DFT results

crystal	system	theory	remark	result
unsupported (001) nanosheet comprising 6 cationic layers of t-Hf0.5Zr0.5O2 (P42/nmc)	top and bottom each with 2 extra O as peroxide per 26 Å² cell, alternating atomic layers of Hf and Zr, (hkl) in the 3.6 × 3.6 × 5.2 Å setting	r2SCAN+rVV10	not checked against measurements; the k-mesh can miss a band edge	ionisation energy (mean of both faces) 7.94 eV; electron affinity (mean of both faces) 4.46 eV; computed band gap (counting any surface states) 3.49 eV
free-standing (111) slab of polar orthorhombic (Pca21) ZrO2 with 5 cation layers	c as polar axis, positive polar surface functionalized with OH⁻ and negative one with H⁺, areal density 1 per 46 Å² each	one-shot HSE06 on r2SCAN+rVV10 orbitals and geometries	this method missed its lab check; sensitive to the arrangement of H; the k-mesh can miss a band edge	ionisation energy (from the bulk band edge, polarization's positive face) 7.60 eV; ionisation energy (from the bulk band edge, polarization's negative face) 7.21 eV
unsupported (001) nanosheet comprising 8 cationic layers of t-HfO2 (P42/nmc)	Miller indices refer to a 3.6 × 3.6 × 5.2 Å cell, 2 O per 25 Å² cell on each surface replaced by 2 F each	r2SCAN+rVV10	not checked against measurements; the film left that phase as it relaxed, and what it became depends on the search; the k-mesh can miss a band edge	ionisation energy (mean of both faces) 8.61 eV; electron affinity (mean of both faces) 3.50 eV; computed band gap (counting any surface states) 5.11 eV